Task: estimate the LAK result for Cs substituting for Ba (6-fold site) in Ba3O6Se (R-3, no. 148) (on 1 of 9 sublattice sites).
Answer: M_tot per cell 1 Bohr magnetons and largest local magnetic moment (spin contribution) 0.091 Bohr magnetons

Q: What does DFT (PBEsol) give for the (010) surface of Ni4Pt3 (Immm, no. 71) (7.1 Å thick layer)?
A: The workfunction is 5.24 eV.